Ca$_2$CoRhO$_6$(010) surface (space group P$\bar{1}$), terminated by a half-occupied layer of Co over O | r2SCAN meta-GGA | E$_{surf}$: 1.2 J/m²
NaCa2IO6 (space group P21/c), (011) surface, ending in half a plane of Na over O | r2SCAN meta-GGA | E$_{surf}$: 0.8 J/m²